Q: What does PET-OMat-S (machine-learned potential) give for GaBAsSb [R3m] (remark: without LO-TO splitting)?
A: The highest Γ-point phonon frequency is 583 cm-1.